DFT results

*SiCl2OH → *SiCl2 + *OH on the Si-terminated (112) facet of tetragonal-phase MoSi2 by RPBE//rev-vdW-DF2 -> activation barrier relative to the adsorbed reactant 0.02 eV